Computed values

one-dimensional long-period superstructure Cu3Pd in P4/mmm / DFT (LDA) / density of states within about 0.4 eV of the Fermi level 0.278 states/eV per atom
W2Re2S5Se3 in P3m1 / PBE+D3(BJ) / density of states within about 0.4 eV of the Fermi level 0.377 states/eV per atom
orthorhombic BIn2N7Sc4 in Imm2 / SCAN (remark: doubtful: it includes the strain energy of another functional's geometry) / formation energy -0.92 eV/atom
NbS4V, freestanding sheet / MACE-MPA-0 (machine-learned potential) / formation energy -0.93 eV/atom
monoclinic AuBr2ClCs in Cm, (100) in-plane biaxial strain of -2% / DFT (PBEsol) / energy relative to the unstrained cell 3.000 meV/atom / mean in-plane stress, positive in tension -0.751 GPa
monoclinic As3I3P2Ti2 in Cm, +3% [010] uniaxial strain, lateral dimensions fixed / PBE+D3(BJ) / mean distance to the nearest neighbour 2.453 Å / shortest distance from As to its first shell of neighbours 2.246 Å / longest distance from As to its first shell of neighbours 2.935 Å
hexagonal N3Ta2Zr in P-62m / DFT (PBE) / volume 11.9 Å³/atom
monoclinic GeMgO6Sc2 in P21/c, at 15 gigapascals / DFT (r2SCAN) / volume 9.3 Å³/atom
BaSr2Zr3O9 in P4/mmm / optB88-vdW / mean electron effective mass 0.49 m_e
Ba2CaOsO6 in Fm-3m, at 3 GPa / WC / net magnetic moment 0.15 μB/atom
tetragonal La2NiS6Si in P4/mmm / DFT (r2SCAN) / volume 19.2 Å³/atom
CoCu in P63/mmc / DFT (PBEsol) / density of states within about 0.2 eV of the Fermi level 0.957 states/eV per atom / mean Fermi velocity 3.261 10⁵ m/s / spin polarisation near the Fermi level -63.58 % / largest spin moment on one atom 1.560 μB